## Mg3Mn2FePt6 in Cmmm
PBEsol results
remark: not the ground state; doubtful: it relaxed to a cell whose proportions differ from the given one's by over 8%
mixing energy relative to MgFePt₂ and MgMnPt₂ in the P4/mmm structure: 11.77 meV per atom
Poisson's ratio (Voigt–Reuss–Hill average): 0.303
longitudinal wave speed cL in a polycrystal: 4.370 km s⁻¹
polycrystalline shear wave velocity: 2.322 km s⁻¹
Debye temperature ΘD from the average sound velocity: 315.1 K